Computed values

## copper(II) molybdate (space group C2/m)
r²SCAN+U+rVV10 results
formation energy: -1.50 eV atom⁻¹
experiment: CuMoO4 (P-1): formation enthalpy -225 kcal/mol, or -1.63 eV/atom (298 K)